ordered WTaGe1.5Si2.5 (space group Pm, #6) by PBEsol -> average nearest-neighbor distance at the 10-coordinate Ta site 2.677 angstrom
YGa2N3 (space group P-3m1) by HSE06 -> calculated band-gap energy 2.26 eV
HfPtS4 (space group P2/m, #10), +1.6% biaxial strain in the (001) plane by optB88-vdW (remark: doubtful: the k-points may have missed a band edge, or a crossing of bands) -> conduction-band effective mass 0.46 m0
Sr3TiMoO7 (space group I4mm, #107), +0.8% uniaxial strain along [100] by PBEsol -> unit-cell parameter c 20.48 angstrom, mass per unit volume 5.503 g/cm³, nearest-neighbor distance averaged over all atoms 2.106 angstrom, shortest center-to-vertex distance in the Mo coordination polyhedron 1.946 angstrom, maximum first-shell Mo–neighbour separation r_max 2.059 angstrom, mean transverse normal strain -0.184 %
Pd2AuBi (space group Fm-3m, #225) by PBEsol -> softest optical mode frequency at q = 0 (negative if unstable) 100.8 1/cm
Ta2HfN3 (space group P-6m2, #187), on the lattice of Ta2NbN3 by PBEsol -> nearest-neighbor distance averaged over all atoms 2.204 angstrom, average nearest-neighbor distance at the 6-coordinate Hf site 2.241 angstrom
Ga6P2AsSb3 (space group Pmm2) by PBEsol -> elastic-constant Debye temperature TD 306.1 K
titanium disulfide (space group P-3m1, #164), +0.75% uniaxial strain along [11-20] by GFN1-xTB (tight binding) (remark: doubtful: it relaxed to a cell whose proportions differ from the given one's by over 8%) -> electronic density of states near the Fermi level (within about 0.2 eV) 0.361 states/eV per atom, average Fermi velocity 0.992 10⁵ m/s, strain energy per atom 0.439 meV atom⁻¹, uniaxial normal stress (compression negative) 0.696 GPa